DFT results

LDA predicts that Bi2S2ICl (space group Pmn21) has a hole effective mass (harmonic mean over directions) of 0.902 m0.
optB88-vdW predicts that C2Na2Pd (space group P-3m1) (at a pressure of 2.5 GPa) (remark: doubtful) has a hole effective mass (harmonic mean over directions) of 0.782 m0.
optB88-vdW gives ordered GaSe0.5S0.5 (space group P3m1) (-3% isotropic strain within the (0001) plane) a hole effective mass (harmonic mean over directions) of 0.352 m0.
r²SCAN predicts that Ag2AlGaS4 (space group I-4) has a hole effective mass (harmonic mean over directions) of 0.664 m0.